Task: estimate the transition-state theory on rev-vdW-DF2//r2SCAN+rVV10 result for the etch step PF3(g) → F (on 1 In and 1 Zn) + PF2 (on 1 O) (PF3 breaking its P-F bond) on amorphous InGaZnO4 (bare surface) (computational cell spanning 1.16 nm² in the surface plane) (remark: not checked against measurements; one patch of a glass that a learned potential made).
Answer: log10 of the reaction rate per free site in s⁻¹ from the gas phase at 1 Torr and 25 °C 2.4, log10 of the reaction rate per free site in s⁻¹ from the gas phase at 1 Torr and 250 °C 1.6, log10 of the reaction rate per free site in s⁻¹ from the gas phase at 1 Torr and 600 °C 1.3, decadic logarithm of the barrier-crossing rate constant in s⁻¹ from the adsorbed state at 25 °C 4.7, decadic logarithm of the barrier-crossing rate constant in s⁻¹ from the adsorbed state at 250 °C 7.5 and decadic logarithm of the barrier-crossing rate constant in s⁻¹ from the adsorbed state at 600 °C 9.0